Computed values

YLuTa2O8 (space group P2) by vdW-DF2 (remark: doubtful: it includes the strain energy of another functional's geometry) => enthalpy of mixing ΔH_mix from the P2/c end members YTaO4 and LuTaO4 3.104 meV/atom